| Crystal | Space group | Functional | Remark | Result |
|---|---|---|---|---|
| Ba₃Ca₃As₂P₄ | P6̄2m, no. 189 | r²SCAN+rVV10 | - | G-modulus 25.9 GPa; modulus of elasticity in tension 65.6 GPa; Poisson coefficient 0.27; volumetric mass density 3.82 g/cm3; B 46.9 GPa; universal elastic anisotropy index 0.10 |
| Sc₂MgPt₄Ga | P4/mmm, no. 123 | DFT (r2SCAN) | - | bare plasma frequency ωpl 5.99 eV; vF,rms 7.94 ×10⁵ m/s; interconnect figure of merit ρλ 11.5 ×10⁻¹⁶ Ω m²; minimum plasma frequency 2.11 eV; max. plasma freq. 7.19 eV; ρ0λ along the best axis 8.08 ×10⁻¹⁶ Ω m² |
| C₂₀H₂₂N₂O₁₀S₂Zn | C2/m, no. 12 | r²SCAN+rVV10 | - | ⟨V_Bader⟩(N) 13.0 Å³; ⟨V_Bader⟩(H) 4.7 Å³; ⟨V_Bader⟩(Zn) 9.0 Å³; ⟨V_Bader⟩(C) 10.2 Å³; ⟨V_Bader⟩(O) 17.8 Å³; ⟨V_Bader⟩(S) 5.0 Å³ |
| CsKIBr | R3m | r²SCAN+rVV10 | - | dNN(K–Br) 3.35 Å; dNN(K–I) 3.50 Å; dNN(Cs–Br) 3.60 Å |
| SbTe₅ | P2/m, no. 10 | r²SCAN+rVV10 | - | dNN(Sb–Te) 3.07 Å; smallest tellurium–tellurium separation d_min 3.08 Å |
| C12H8N4Nd2O14 | C2/c | r²SCAN+rVV10 shifted to the HSE06 gap | 4f levels left out | lowest photon energy with direct absorption coefficient α_dir ≥ 1 μm⁻¹ 4.58 eV; theoretical onset–gap separation (E_onset − E_gap) 0.04 eV; lowest photon energy with direct absorption coefficient α_dir ≥ 10 μm⁻¹ 4.67 eV; α at 589 nm (direct transitions only) 0.00 per μm; ideal solar cell efficiency for a 0.5 μm thick absorber with direct absorption only 0.0 % |
| TiTa₂Si | Cmcm, no. 63 | DFT (r2SCAN) | - | average interband dielectric loss factor ε″ over the 800–2500 nm band 40 |
| Na2SnIr2S6 | C2/m | DFT (r2SCAN) | - | occupation n_5s per Sn atom 1.3; Sn 5s-band center vs. VBM (occupied states) -7.33 eV; occupation n_5p per Sn atom 1.9; occupation n_5d per Ir atom 7.6; Ir 5d-band center vs. VBM (occupied states) -2.39 eV; occupation n_3p per S atom 4.6 |
| Rb3CrBr6 | R-3c | hybrid DFT (HSE06) | - | largest magnitude of the magnetisation integrated over one Cr-centred atomic sphere 2.94 μB |
| Sn3PS4F3 | R3 | DFT (r2SCAN) | - | electric field gradient Vzz at Sn -20.3 ×10²¹ V/m²; Sn-site field-gradient asymmetry parameter 0.22; electric field gradient Vzz at P -0.31 ×10²¹ V/m²; P-site field-gradient asymmetry parameter 0.00; electric field gradient Vzz at F 12.9 ×10²¹ V/m²; F-site field-gradient asymmetry parameter 0.07 |
| Li₂U₄W₄O₂₅ | C2/c, no. 15 | DFT (r2SCAN) | - | occupation n_6d per U atom 1.6; U 6d-band center vs. VBM (occupied states) -3.24 eV; occupation n_5f per U atom 2.5; U 5f-band center vs. VBM (occupied states) -1.78 eV; occupation n_5d per W atom 3.1; W 5d-band center vs. VBM (occupied states) -3.96 eV |
| La₂Ir₃AgGe₄ | P4̄m2, no. 115 | hybrid DFT (HSE06) | - | theoretical energy band gap 0.00 eV |